Computed values

We ran HSE06 on r²SCAN+rVV10 geometries on the polar Pca2₁ phase of ZrO$_{2}$ with 6.25 cat.% La and compensating vacancies on 1.56% of O sites ((111) film at +1% biaxial strain, one quasi-random Zr30La2O63 cell, uniform polarization reversal with oxygen crossing the cation planes, through Pbcm) (remark: not checked against measurements) and found that its switching barrier is 156.6 meV per formula unit.